Simulation summary

Task: estimate the r²SCAN result for rutile-type IrO₂.
Answer: rms displacement at 298 K (Ir, c) 0.038 Å, rms displacement at 298 K (Ir, perpendicular to c) 0.044 Å, rms displacement at 298 K (O, c) 0.054 Å and rms displacement at 298 K (O, perpendicular to c) 0.067 Å

Task: estimate the r2SCAN+U result for triclinic CoAg₆F₁₂ (P1̄).
Answer: rms displacement at 298 K (Ag, a) 0.133 Å, rms displacement at 298 K (Ag, b) 0.133 Å, rms displacement at 298 K (Ag, c) 0.133 Å, rms displacement at 298 K (Co, a) 0.102 Å, rms displacement at 298 K (Co, b) 0.103 Å and rms displacement at 298 K (Co, c) 0.101 Å

Task: estimate the r²SCAN result for orthorhombic AgCaAsO₄ (Cmcm).
Answer: rms displacement at 298 K (As, a) 0.075 Å, rms displacement at 298 K (As, b) 0.073 Å, rms displacement at 298 K (As, c) 0.086 Å, rms displacement at 298 K (O, a) 0.114 Å, rms displacement at 298 K (O, b) 0.105 Å and rms displacement at 298 K (O, c) 0.109 Å

Task: estimate the r²SCAN result for tetragonal Ag₂LaSi₂ (I4/mmm).
Answer: rms displacement at 298 K (La, c) 0.082 Å, rms displacement at 298 K (La, perpendicular to c) 0.074 Å, rms displacement at 298 K (Ag, c) 0.092 Å, rms displacement at 298 K (Ag, perpendicular to c) 0.094 Å, rms displacement at 298 K (Si, c) 0.077 Å and rms displacement at 298 K (Si, perpendicular to c) 0.084 Å

Q: What does r2SCAN+U give for monoclinic KCo(HCO₂)₃ (C2/c)?
A: The rms displacement at 298 K (O, a) is 0.144 Å, the rms displacement at 298 K (O, b) is 0.134 Å and the rms displacement at 298 K (O, c) is 0.148 Å.

Task: estimate the r2SCAN+rVV10 result for orthorhombic Zn(NH₃)CO₃ (Pna2₁).
Answer: rms displacement at 298 K (Zn, a) 0.131 Å, rms displacement at 298 K (Zn, b) 0.141 Å, rms displacement at 298 K (Zn, c) 0.157 Å, rms displacement at 298 K (C, a) 0.122 Å, rms displacement at 298 K (C, b) 0.126 Å and rms displacement at 298 K (C, c) 0.140 Å

Task: estimate the r2SCAN+U result for orthorhombic GaCoCuO₄ (Imma).
Answer: rms displacement at 298 K (Cu, a) 0.059 Å, rms displacement at 298 K (Cu, b) 0.061 Å, rms displacement at 298 K (Cu, c) 0.059 Å, rms displacement at 298 K (Co, a) 0.068 Å, rms displacement at 298 K (Co, b) 0.069 Å and rms displacement at 298 K (Co, c) 0.065 Å

Task: estimate the r²SCAN result for trigonal RuMgBiO₆ (P3̄1c).
Answer: rms displacement at 298 K (O, c) 0.082 Å and rms displacement at 298 K (O, perpendicular to c) 0.080 Å

Q: What does r²SCAN give for monoclinic GaInAu₂O₆ (C2/c)?
A: The rms displacement at 298 K (Au, a) is 0.055 Å, the rms displacement at 298 K (Au, b) is 0.060 Å, the rms displacement at 298 K (Au, c) is 0.069 Å, the rms displacement at 298 K (In, a) is 0.068 Å, the rms displacement at 298 K (In, b) is 0.112 Å and the rms displacement at 298 K (In, c) is 0.074 Å.

Task: estimate the r²SCAN result for orthorhombic MgSiN₂ (Pna2₁).
Answer: rms displacement at 298 K (Mg, a) 0.068 Å, rms displacement at 298 K (Mg, b) 0.064 Å, rms displacement at 298 K (Mg, c) 0.074 Å, rms displacement at 298 K (Si, a) 0.052 Å, rms displacement at 298 K (Si, b) 0.052 Å and rms displacement at 298 K (Si, c) 0.052 Å

Task: estimate the r2SCAN+U result for Mn2Si(P2O7)2 (C2/c).
Answer: rms displacement at 298 K (Mn, a) 0.087 Å, rms displacement at 298 K (Mn, b) 0.090 Å, rms displacement at 298 K (Mn, c) 0.094 Å, rms displacement at 298 K (Si, a) 0.065 Å, rms displacement at 298 K (Si, b) 0.079 Å and rms displacement at 298 K (Si, c) 0.067 Å

Task: estimate the r²SCAN result for tetragonal YInP₂O₈ (I4̄m2).
Answer: rms displacement at 298 K (Y, c) 0.053 Å, rms displacement at 298 K (Y, perpendicular to c) 0.065 Å, rms displacement at 298 K (In, c) 0.058 Å, rms displacement at 298 K (In, perpendicular to c) 0.072 Å, rms displacement at 298 K (P, c) 0.051 Å and rms displacement at 298 K (P, perpendicular to c) 0.066 Å

Q: What does r2SCAN+rVV10 give for NaI·2H2O (P-1)?
A: The rms displacement at 298 K (H, a) is 0.261 Å, the rms displacement at 298 K (H, b) is 0.275 Å, the rms displacement at 298 K (H, c) is 0.249 Å, the rms displacement at 298 K (I, a) is 0.203 Å, the rms displacement at 298 K (I, b) is 0.183 Å and the rms displacement at 298 K (I, c) is 0.174 Å.

Q: What does r2SCAN+U give for monoclinic RbMnF₄·H₂O (C2/c)?
A: The rms displacement at 298 K (Rb, a) is 0.155 Å, the rms displacement at 298 K (Rb, b) is 0.152 Å, the rms displacement at 298 K (Rb, c) is 0.167 Å, the rms displacement at 298 K (Mn, a) is 0.104 Å, the rms displacement at 298 K (Mn, b) is 0.119 Å and the rms displacement at 298 K (Mn, c) is 0.127 Å.

Q: What does r²SCAN give for rhombohedral UCa₃O₆ (R3̄)?
A: The rms displacement at 298 K (Ca, c) is 0.082 Å, the rms displacement at 298 K (Ca, perpendicular to c) is 0.077 Å, the rms displacement at 298 K (U, c) is 0.064 Å, the rms displacement at 298 K (U, perpendicular to c) is 0.061 Å, the rms displacement at 298 K (O, c) is 0.093 Å and the rms displacement at 298 K (O, perpendicular to c) is 0.087 Å.

Q: What does r²SCAN give for trigonal LiNaSiF₆ (P312)?
A: The rms displacement at 298 K (F, c) is 0.124 Å and the rms displacement at 298 K (F, perpendicular to c) is 0.116 Å.

Task: estimate the r2SCAN+rVV10 result for monoclinic CrTeSe₄ (C2/m).
Answer: rms displacement at 298 K (Se, a) 0.109 Å, rms displacement at 298 K (Se, b) 0.092 Å and rms displacement at 298 K (Se, c) 0.099 Å

Task: estimate the r²SCAN result for tetragonal FeSi₂ (P4/mmm).
Answer: rms displacement at 298 K (Fe, c) 0.064 Å, rms displacement at 298 K (Fe, perpendicular to c) 0.055 Å, rms displacement at 298 K (Si, c) 0.055 Å and rms displacement at 298 K (Si, perpendicular to c) 0.066 Å

Task: estimate the r2SCAN+rVV10 result for monoclinic SnZnSbAs (Cc).
Answer: rms displacement at 298 K (Sb, a) 0.103 Å, rms displacement at 298 K (Sb, b) 0.104 Å, rms displacement at 298 K (Sb, c) 0.106 Å, rms displacement at 298 K (As, a) 0.102 Å, rms displacement at 298 K (As, b) 0.104 Å and rms displacement at 298 K (As, c) 0.102 Å

Task: estimate the r2SCAN+rVV10 result for Ag3InGa2Se6 (I-4).
Answer: rms displacement at 298 K (Ag, c) 0.198 Å, rms displacement at 298 K (Ag, perpendicular to c) 0.200 Å, rms displacement at 298 K (In, c) 0.130 Å, rms displacement at 298 K (In, perpendicular to c) 0.134 Å, rms displacement at 298 K (Ga, c) 0.123 Å and rms displacement at 298 K (Ga, perpendicular to c) 0.122 Å

Task: estimate the r2SCAN+rVV10 result for tetragonal ZnCd₂MgSe₄ (I4̄).
Answer: rms displacement at 298 K (Se, c) 0.115 Å and rms displacement at 298 K (Se, perpendicular to c) 0.115 Å

Q: What does r²SCAN give for hexagonal Bi₂CoHf₆ (P6̄2m)?
A: The rms displacement at 298 K (Hf, c) is 0.086 Å, the rms displacement at 298 K (Hf, perpendicular to c) is 0.071 Å, the rms displacement at 298 K (Co, c) is 0.094 Å, the rms displacement at 298 K (Co, perpendicular to c) is 0.096 Å, the rms displacement at 298 K (Bi, c) is 0.067 Å and the rms displacement at 298 K (Bi, perpendicular to c) is 0.070 Å.

Q: What does r²SCAN give for trigonal Zn₂EuAs₂ (P3̄m1)?
A: The rms displacement at 298 K (Eu, c) is 0.094 Å, the rms displacement at 298 K (Eu, perpendicular to c) is 0.091 Å, the rms displacement at 298 K (Zn, c) is 0.108 Å, the rms displacement at 298 K (Zn, perpendicular to c) is 0.104 Å, the rms displacement at 298 K (As, c) is 0.089 Å and the rms displacement at 298 K (As, perpendicular to c) is 0.085 Å.

Task: estimate the r²SCAN result for orthorhombic Sc₂YN₃ (Immm).
Answer: rms displacement at 298 K (N, a) 0.068 Å, rms displacement at 298 K (N, b) 0.069 Å and rms displacement at 298 K (N, c) 0.067 Å